At the ωB97M(2)//PBE0-D3(BJ) level, the gas-phase reaction AuMe(vtms) → AuMe + SiMe3(vinyl) (vtms: vinyltrimethylsilane) (remark: this method missed its lab check) shows a bond dissociation enthalpy at 298 K of 136.4 kJ/mol.

At the ωB97M(2)//PBE0-D3(BJ) level, the gas-phase reaction InMe2(iPr-amd) → InMe2 + iPr-amd (iPr-amd: N,N'-diisopropylacetamidinato) (remark: not checked against measurements) shows a bond dissociation enthalpy at 298 K of 374.3 kJ/mol.

According to ωB97M(2)//PBE0-D3(BJ), the gas-phase reaction Co(acac)(cod) → Co(acac) + cod (acac: acetylacetonato, cod: 1,5-cyclooctadiene) (remark: not checked against measurements; the functionals disagree widely; a ground state's spin is unsure) has a bond dissociation enthalpy at 298 K of 236.0 kJ/mol.

According to ωB97M-V//PBE0-D3(BJ), the gas-phase reaction As(tBu)Cl2 → AsCl2 + tBu has a bond dissociation enthalpy at 298 K of 240.2 kJ/mol, a Gibbs energy of reaction at 298 K and 1 bar of 180 kJ/mol, a Gibbs energy of reaction at 500 K and 1 bar of 140 kJ/mol and a Gibbs energy of reaction at 700 K and 1 bar of 100 kJ/mol.

According to ωB97M-V//PBE0-D3(BJ), the gas-phase reaction Zn(iBu)Cl → ZnCl + iBu (remark: this method missed its lab check) has a bond dissociation enthalpy at 298 K of 300.6 kJ/mol, a Gibbs energy of reaction at 298 K and 1 bar of 248 kJ/mol, a Gibbs energy of reaction at 500 K and 1 bar of 211 kJ/mol and a Gibbs energy of reaction at 700 K and 1 bar of 174 kJ/mol.

According to ωB97M-V//PBE0-D3(BJ), the gas-phase reaction Ga(NH2)2(NMe2) → Ga(NH2)2 + NMe2 (remark: not checked against measurements) has a bond dissociation enthalpy at 298 K of 313.9 kJ/mol, a Gibbs energy of reaction at 298 K and 1 bar of 260 kJ/mol, a Gibbs energy of reaction at 500 K and 1 bar of 223 kJ/mol and a Gibbs energy of reaction at 700 K and 1 bar of 187 kJ/mol.

At the CCSD(T)//PBE0-D3(BJ) level, the gas-phase reaction Sn(NMe2)3 → Sn(NMe2)2 + NMe2 (remark: not checked against measurements) shows a bond dissociation enthalpy at 298 K of 78.2 kJ/mol.

At the PBE0-D3(BJ) level, the gas-phase reaction TiCl2(NH2)2 → TiCl(NH2)2 + Cl shows a bond dissociation enthalpy at 298 K of 408.2 kJ/mol and a reaction entropy at 298 K and 1 bar of 137 J/(mol K).

According to r²SCAN-D4//PBE0-D3(BJ), the gas-phase reaction Ru(CO)4(CNMe) → Ru(CO)3(CNMe) + CO (CNMe: methyl isocyanide) (remark: this method missed its lab check) has a bond dissociation enthalpy at 298 K of 145.4 kJ/mol.

At the CCSD(T)//PBE0-D3(BJ) level, the gas-phase reaction SbEt → Sb + Et shows a bond dissociation enthalpy at 298 K of 185.9 kJ/mol.

According to r²SCAN-D4//PBE0-D3(BJ), the gas-phase reaction WCl2(NMe2)4 → WCl(NMe2)4 + Cl (remark: the functionals disagree widely) has a bond dissociation enthalpy at 298 K of 325.3 kJ/mol.

According to CCSD(T)//PBE0-D3(BJ), the gas-phase reaction AlMeCl2(OMe2) → AlMeCl2 + Me2O has a bond dissociation enthalpy at 298 K of 118.9 kJ/mol.

According to r²SCAN-D4//PBE0-D3(BJ), the gas-phase reaction SnMe3(NEt2) → SnMe2(NEt2) + Me has a bond dissociation enthalpy at 298 K of 244.9 kJ/mol.

At the CCSD(T)//PBE0-D3(BJ) level, the gas-phase reaction FeBr → Fe + Br (remark: a ground state's spin is unsure; a large T1 diagnostic) shows a bond dissociation enthalpy at 298 K of 236.2 kJ/mol.

At the ωB97M(2)//PBE0-D3(BJ) level, the gas-phase reaction SnMe3(acac) → SnMe3 + acac (acac: acetylacetonato) (remark: not checked against measurements) shows a bond dissociation enthalpy at 298 K of 324.5 kJ/mol.

At the PBE0-D3(BJ) level, the gas-phase reaction SnCl2 → SnCl + Cl (remark: spin-orbit coupling is treated only roughly) shows a bond dissociation enthalpy at 298 K of 379.8 kJ/mol and a reaction entropy at 298 K and 1 bar of 113 J/(mol K).

According to PBE0-D3(BJ), the gas-phase reaction SeH(SH) → SeH + SH (remark: not checked against measurements) has a bond dissociation enthalpy at 298 K of 239.3 kJ/mol and a reaction entropy at 298 K and 1 bar of 124 J/(mol K).

At the ωB97M-V//PBE0-D3(BJ) level, the gas-phase reaction BHCl2 → BCl2 + H (remark: not checked against measurements) shows a bond dissociation enthalpy at 298 K of 443.7 kJ/mol, a Gibbs energy of reaction at 298 K and 1 bar of 409 kJ/mol, a Gibbs energy of reaction at 500 K and 1 bar of 384 kJ/mol and a Gibbs energy of reaction at 700 K and 1 bar of 359 kJ/mol.

At the PBE0-D3(BJ) level, the gas-phase reaction Co(MeCp)(C4H6) → Co(C4H6) + MeCp (C4H6: butadiene) (remark: not checked against measurements; a ground state's spin is unsure) shows a bond dissociation enthalpy at 298 K of 355.9 kJ/mol and a reaction entropy at 298 K and 1 bar of 226 J/(mol K).

According to CCSD(T)//PBE0-D3(BJ), the gas-phase reaction TiCl3(OtBu) → TiCl3 + OtBu (remark: not checked against measurements) has a bond dissociation enthalpy at 298 K of 428.7 kJ/mol.

According to r²SCAN-D4//PBE0-D3(BJ), the gas-phase reaction AlBr3(SMe2) → AlBr3 + Me2S (remark: this method missed its lab check) has a bond dissociation enthalpy at 298 K of 122.5 kJ/mol.

According to PBE0-D3(BJ), the gas-phase reaction GaH2Cl → GaH2 + Cl (remark: not checked against measurements) has a bond dissociation enthalpy at 298 K of 440.7 kJ/mol and a reaction entropy at 298 K and 1 bar of 125 J/(mol K).

According to CCSD(T)//PBE0-D3(BJ), the gas-phase reaction ScCl2(hmds) → ScCl2 + hmds (hmds: bis(trimethylsilyl)amido) (remark: not checked against measurements) has a bond dissociation enthalpy at 298 K of 518.2 kJ/mol.

At the ωB97M-V//PBE0-D3(BJ) level, the gas-phase reaction CrBr → Cr + Br shows a bond dissociation enthalpy at 298 K of 317.8 kJ/mol, a Gibbs energy of reaction at 298 K and 1 bar of 292 kJ/mol, a Gibbs energy of reaction at 500 K and 1 bar of 274 kJ/mol and a Gibbs energy of reaction at 700 K and 1 bar of 256 kJ/mol.

At the PBE0-D3(BJ) level, the gas-phase reaction BMe2(CH2Ph) → BMe2 + CH2Ph (remark: not checked against measurements) shows a bond dissociation enthalpy at 298 K of 364.5 kJ/mol and a reaction entropy at 298 K and 1 bar of 178 J/(mol K).

At the r²SCAN-D4//PBE0-D3(BJ) level, the gas-phase reaction Mg(OMe)2 → Mg(OMe) + OMe (remark: not checked against measurements) shows a bond dissociation enthalpy at 298 K of 361.1 kJ/mol.

At the r²SCAN-D4//PBE0-D3(BJ) level, the gas-phase reaction BH2(OiPr) → BH2 + OiPr (remark: not checked against measurements) shows a bond dissociation enthalpy at 298 K of 563.1 kJ/mol.

At the ωB97M(2)//PBE0-D3(BJ) level, the gas-phase reaction In(SiMe3)3 → In(SiMe3)2 + SiMe3 (remark: not checked against measurements) shows a bond dissociation enthalpy at 298 K of 257.0 kJ/mol.

According to ωB97M-V//PBE0-D3(BJ) in PySCF, the gas-phase reaction SbCl3(NH3) → SbCl3 + NH3 (remark: not checked against measurements) has a bond dissociation enthalpy at 298 K of 41.0 kJ/mol.

At the CCSD(T)//PBE0-D3(BJ) level, the gas-phase reaction Ba(tfac)2 → Ba(tfac) + tfac (tfac: trifluoroacetylacetonato) (remark: not checked against measurements) shows a bond dissociation enthalpy at 298 K of 489.9 kJ/mol.

At the ωB97M(2)//PBE0-D3(BJ) level, the gas-phase reaction InCl2(Me-amd) → InCl2 + Me-amd (Me-amd: N,N'-dimethylacetamidinato) (remark: not checked against measurements) shows a bond dissociation enthalpy at 298 K of 353.4 kJ/mol.

At the PBE0-D3(BJ) level, the gas-phase reaction SbCl3(thf) → SbCl3 + THF (thf: tetrahydrofuran) (remark: not checked against measurements; a ligand is only loosely held) shows a bond dissociation enthalpy at 298 K of 40.0 kJ/mol and a reaction entropy at 298 K and 1 bar of 154 J/(mol K).